Ru(0001) (clean surface), reaction [C4H7O]* + Ru(chd)(CO)3 → [C4H7O]Ru(chd)(CO)2* + CO (Ru(chd)(CO)3 = tricarbonyl(1,3-cyclohexadiene)ruthenium) at a full inhibitor layer of butanal (bound by butanal → C4H7O* + ½ H2; 3.8 per nm²), 1.57 nm² cell, gas at 10 Pa by transition-state theory on rev-vdW-DF2//r2SCAN+rVV10 (remark: not checked against measurements; an unconfirmed saddle; with estimated vibrations) -> log10 of the site-normalised net rate (s⁻¹) at 150 °C, parallel reactions not considered -27.5, log10 of the site-normalised net rate (s⁻¹) at 250 °C, parallel reactions not considered -23.0, log10 of the site-normalised net rate (s⁻¹) at 350 °C, parallel reactions not considered -19.9
antipolar o-ZrO2 (Pbca) with 3.12% of cation sites occupied by Lu and 3.12% by Nb, stress-free, one quasi-random Zr30LuNbO64 cell by GGA-PBEsol (remark: not checked against measurements) -> min(apc, bpc, cpc) 5.021 angstrom, second-longest pseudocubic lattice parameter 5.072 angstrom, longest edge of the pseudocubic cell 5.248 angstrom
amorphous In-Zn oxide (In:Zn = 1:3), In atom (neighbours O at 2.05, 2.07, 2.12, 2.28 and 2.29 Å; nearest metal Zn at 3.07 Å; 4.7 Å from the defect) at an O vacancy (charge +1; the missing O was bonded to 4 Zn; nearest metals Zn at 1.7 Å, Zn at 2.0 Å, Zn at 2.4 Å, Zn at 2.5 Å and Zn at 3.4 Å) by HSE06 on r2SCAN geometries (remark: not checked against measurements; a learned potential made the glass; this method's Ga and In couplings were 30 to 70% too small in two measured radicals; the isotropic part lacks core polarization; this form is never the stable one in HSE06) -> ¹¹⁵In Fermi contact hyperfine coupling 136 MHz, weakest principal hyperfine coupling to the indium-115 nucleus 131 MHz, ¹¹⁵In hyperfine coupling tensor principal component (intermediate in magnitude) 132 MHz, largest-magnitude principal value of the ¹¹⁵In hyperfine tensor 145 MHz
the gas-phase reaction Ru(acac)3 + HF → RuF(acac)2 + Hacac, acac: acetylacetonato by ωB97M-V//PBE0-D3(BJ) (remark: not checked against measurements) -> 298 K reaction enthalpy 123.2 kJ mol⁻¹, G(products) − G(reactants) at 298 K and 1 bar 101 kJ mol⁻¹, G(products) − G(reactants) at 500 K and 1 bar 85 kJ mol⁻¹, G(products) − G(reactants) at 700 K and 1 bar 69 kJ mol⁻¹
reaction cyclo[CH2CH2CH2CHCHCH]* → chd* + H* on Al-terminated γ-TiAl(110), chd: 1,3-cyclohexadiene by harmonic transition-state theory on RPBE//rev-vdW-DF2 -> log10 kf(200 °C) in s⁻¹ 2.2, log10 kf(300 °C) in s⁻¹ 4.2, log10 kf(400 °C) in s⁻¹ 5.5, common logarithm of the rate constant of the back reaction in s⁻¹ per site, at 300 °C and unit coverages 4.4
a-InGaZnO4 with an OH site density of 6.9 sites/nm², reaction O-H* + Ru(EtCp)2 → O-Ru(EtCp)* + EtCpH (Ru(EtCp)2 = bis(ethylcyclopentadienyl)ruthenium) at a full inhibitor layer of (dimethylamino)trimethylsilane (bound by SiMe3(NMe2) + H* → SiC3H9* + C2H7N; 3.4 per nm²), 1.16 nm² cell, gas at 10 Pa by transition-state theory on r2SCAN+rVV10 (remark: not checked against measurements; crowded by its periodic images; from a constrained structure, not a true saddle; one patch of a glass that a learned potential made; the slab has a lower form; with estimated vibrations) -> Arrhenius Ea of the reaction from the adsorbed state at 250 °C 5.07 eV, log10 A (s⁻¹), reaction from the adsorbed state, 250 °C 12.7, log10(k/s⁻¹) from the adsorbed state at 250 °C -36.2
reaction [HfF3(OH)(H2O)2] + HF ⇌ [HfF4(H2O)2] + H2O in aqueous solution by ωB97M-V/SMD//B3LYP-D4 with no outer waters (remark: not checked against measurements, and ωB97M-V/SMD's mean absolute error on binding constants is 8.1 log units) -> decadic logarithm of Keq at 25 °C 10.4, ΔrG° at 25 °C -59.3 kJ mol⁻¹
Mn substituting for Mo at the (112)[1-10] symmetric tilt grain boundary in C11b MoSi2, 1.22 solute atoms per nm² by r2SCAN + Landauer transport (remark: this method missed its lab check on pure metals' clean boundaries; the functionals differ widely on the added resistance; what a magnetic solute adds depends strongly on the functional; the functionals differ on the solute's moment; may not be converged; sensitive to the cell, as the crystal has few channels) -> RA_doped − RA_clean 3 fΩ m², specific resistance 17.8 fΩ m², electron reflection coefficient R (mean) 69.8 %, Landauer–Büttiker conductance per unit area 0.03918 ×10¹⁵ S/m²
gaseous NiI, name: nickel monoiodide by CCSD(T)//ωB97X-D3(BJ) (remark: not checked against measurements; a ground state's spin is unsure) -> adiabatic electron affinity (AEA) 1.36 eV
Mg-Nb co-doped wurtzite GaN with 33.3% Mg and 16.7% Nb on the cation sites, stress-free, one quasi-random Ga24Mg16Nb8N48 cell, uniform polarization reversal through the layered hexagonal structure by GGA-PBEsol (remark: not checked against measurements) -> ferroelectric switching barrier 102.5 meV per formula unit, energy of the switched state referenced to the as-built state, dopants staying on the same sites -7.1 meV per formula unit, spontaneous polarisation along c, taken as half the switched charge 117.5 μC/cm²
wurtzite Al0.75Sc0.25N with B on 2.08% of the cation sites, stress-free, one quasi-random Al35Sc12BN48 cell, single domain by r2SCAN+rVV10 (remark: not checked against measurements) -> piezoelectric tensor component e33 2.28 C m⁻², piezoelectric tensor component e31 -0.71 C m⁻², piezoelectric tensor component e15 -0.23 C m⁻², e31,f -1.92 C m⁻²
p(2×2) asymmetric-dimer phase of clean Si0.5Ge0.5(100), C atom (bonded to H and 2 C; one of 3 alike) of intact adsorbed pyridine, coverage 0.82 per nm² by HSE06 ΔSCF on r2SCAN+rVV10 geometries (remark: not checked against measurements; one random arrangement of the alloy; less sure, as electrons probably drifted into a level that the hole pulls down) -> core-level C 1s binding-energy shift (relative to C bonded to H and 2 C in gaseous pyridine, 1.39 and 1.39 Å from its heavy neighbours) -0.16 eV
the gas-phase ion-pair formation e⁻ + CClBr2 → CBr2⁺ + Cl⁻ + e⁻ by B2GP-PLYP-D3(BJ)//ωB97X-D3(BJ) (remark: not checked against measurements) -> thermodynamic energy threshold E_thr at 0 K 8.12 eV
interstitial O at the Σ5 (210)[001] symmetric tilt grain boundary in L12 Al3Sc, 0.89 solute atoms per nm² by LAK + Landauer transport (remark: the same calculation in r2SCAN missed its lab check on pure metals' clean boundaries; may not be converged) -> RA_doped − RA_clean 0.26 fΩ m², specific resistance 1.82 fΩ m², electron reflection coefficient R (mean) 51.2 %, Landauer–Büttiker conductance per unit area 0.2806 ×10¹⁵ S/m²
silicon-I, Ga_{Si}-C_{i} pair, net spin 1 μB at charge 0 and 0 μB at charge -1, in a metastable form at charge 0 by HISS (remark: such values missed their lab check) -> relaxation energy in charge state 0, from the equilibrium geometry of charge state -1 0.14 eV, dimensionless Huang–Rhys coupling constant S for the defect relaxing in charge state 0 from its charge -1 geometry 4.7, ħΩ (charge 0, 0/-1 configuration coordinate) 29 meV, relaxation energy in charge state -1, from the equilibrium geometry of charge state 0 0.14 eV, dimensionless Huang–Rhys coupling constant S for the defect relaxing in charge state -1 from its charge 0 geometry 4.7, ħΩ (charge -1, 0/-1 configuration coordinate) 29 meV
interstitial-type H defect near the boundary of non-crystalline Al2O3 on non-crystalline SiO2, 3.5 Å into the amorphous SiO2 from interface 2, bonded to 1 O at charge +1, bonded to 2 Al at charge -1, Fermi level at the VBM of amorphous Al2O3, against H2 molecules by r²SCAN (remark: one site in one model; not converged with the cell's size; its depth differs with its charge; not checked against measurements) -> ΔEf, charge state +1 -1.99 eV
amorphous TiO2 with 4.1 OH per nm², MoCl5 adsorbed on a full inhibitor layer of trimethoxy(propyl)silane (bound by Si(nPr)(OMe)3 + H* → SiC5H13O2* + CH4O; 2.0 per nm²), less one molecule per cell,, 1.46 nm² cell by optB88-vdW//r2SCAN+rVV10 (remark: not checked against measurements; one patch of a glass that a learned potential made) -> molecular ΔE_ads (negative for binding) -1.54 eV
wurtzite aluminum nitride (No. 186), Pb_{Al}, charge +1, no free-carrier scattering, 1e20 defects/cm³, averaged over directions by r2SCAN + T-matrix and Boltzmann transport (remark: this method missed its lab check on dopants that give free carriers; the defect's scattering is probably a little low) -> phononic thermal conductivity kph at 200 K 143 W/m·K, phononic thermal conductivity kph at 400 K 96.1 W/m·K, phononic thermal conductivity kph at 600 K 71.1 W/m·K
SiH4 adsorbed on Mo(110) precovered with 2.9 (CH3)3CN per nm², 1.75 nm² cell by r2SCAN+rVV10//rev-vdW-DF2 (remark: the same calculation in rev-vdW-DF2 missed its lab check on clean surfaces; it may split as it lands) -> chemisorption or physisorption energy (negative if bound) -2.67 eV
amorphous In-Ga-Zn oxide (In:Ga:Zn = 1:3:2), Ga atom (with a share of the trapped electrons; neighbours O at 1.86, 1.89 and 1.90 Å; nearest metal Ga at 2.51 Å; 1.6 Å from the defect) at an O vacancy (charge 0; the missing O was bonded to 1 In and 2 Ga; nearest metals Ga at 1.5 Å, Ga at 1.6 Å, In at 2.7 Å, Zn at 3.3 Å and In at 3.5 Å) by LAK ΔSCF on r2SCAN geometries (remark: not checked against measurements; a learned potential made the glass) -> Ga 2p core-level shift (CLS) from the mean Ga binding energy in the pristine film -0.15 eV
neutral C atom interacting with a neutral W atom in vacuum, lowest electronic state found, spin-unrestricted by scalar-relativistic r2SCAN -> number of unpaired electrons (nα − nβ) at r = 1.3 Å 2, number of unpaired electrons (nα − nβ) at r = 1.4 Å 2, number of unpaired electrons (nα − nβ) at r = 1.5 Å 2
the gas-phase dissociative electron attachment e⁻ + tBuCOOH → (CH3)3CCO2⁻ + H, parent molecule: pivalic acid by B2GP-PLYP-D3(BJ)//ωB97X-D3(BJ) (remark: not checked against measurements) -> thermodynamic energy threshold E_thr at 0 K 1.24 eV
clean a-HfO2, ligand transfer O* + SO2Cl2 → O-SO2Cl* + Cl*, which hands Cl to a top Hf atom (originally bonded to 5 O), 1.19 nm² cell by ωB97M-V//r2SCAN+rVV10 (remark: not checked against measurements; one patch of a glass that a learned potential made; this method's largest rise lies between other states) -> activation energy from the adsorbed state 0.51 eV, energy of the transition state relative to the isolated reactants -0.62 eV, Eb,rev 2.73 eV, overall barrier (largest rise from any state to a later one) 0.60 eV
the aqueous equilibrium [Co(NH3)(H2O)5]²⁺ ⇌ [Co(NH3)(OH)(H2O)4]⁺ + H⁺ by ωB97M-V/C-PCM//B3LYP-D4 with no outer waters and a literature proton hydration energy (remark: the same calculation in ωB97M-V/SMD missed its lab check; a structure keeps a stray imaginary mode) -> −log₁₀ Ka (T = 25 °C) 8.0